First-principles data

reaction hfac* → CF3CCHC(CF3)O* + O* on Al-terminated θ-CuAl2(001), hfac: hexafluoroacetylacetonate | harmonic transition-state theory on RPBE//rev-vdW-DF2 (remark: the surface itself rearranges) | log10 of the forward rate constant in s⁻¹ (200 °C) 11.0 | log10 of the forward rate constant in s⁻¹ (300 °C) 11.4 | log10 of the forward rate constant in s⁻¹ (400 °C) 11.7 | log10 of the backward rate constant in s⁻¹ (300 °C, per site at unit coverages) -1.2
TiO2 (amorphous), reaction Ti-O + NH3 → Ti-NH2 + H-O of one molecule with one Ti-O bond, one typical bond, r = 1.92 Å, θ(Ti–O–Ti) = 97°/155° to it, nearest neighbors of attacked Ti: 6 O, of leaving O: 3 Ti | transition-state theory on r2SCAN+rVV10 (remark: not checked against measurements; a learned potential made the glass; other bonds change too; the attacked bond doesn't fully break; no tunnelling or back reaction) | log10 of the prefactor in s⁻¹ (including the zero-point term, 25 °C) 15.7 | log10 of the prefactor in s⁻¹ (including the zero-point term, 400 °C) 14.4 | log10 of the prefactor in s⁻¹ (including the zero-point term, 900 °C) 14.0
clean surface of InGaZnO4 in the amorphous phase, C atom (in C5HF6O2; bonded to O and 2 C; one of 2 alike) of reacted hexafluoroacetylacetone (enol) (split into C5HF6O2 (on In and Zn) and H (on O)), θ = 0.86 nm⁻² | r2SCAN ΔSCF on r2SCAN+rVV10 geometries (remark: not checked against measurements; one small patch, and a learned potential made the glass; other products may be lower) | initial-state part of the C 1s shift (relative to C bonded to O and 2 C in gaseous Hhfac, 1.23, 1.43 and 1.54 Å from its heavy neighbours) 0.76 eV
S-site Pd in free-standing 1T-SnS2 single layer | dielectric-dependent range-separated hybrid r2SCAN (remark: the same atoms are lower as another defect; such values missed their lab check) | transition level above valence band (+2/+1) 0.88 eV | transition level below conduction band (+2/+1) 2.70 eV | transition level relative to the vacuum level (+2/+1) -7.14 eV